Computed values

PET-OMat-S (machine-learned potential) gives a neutral potassium-site vacancy in cubic perovskite TaKO$_3$ (35-atom supercell, referenced to the pure elements) a formation energy E$_f$ of 3.47 eV.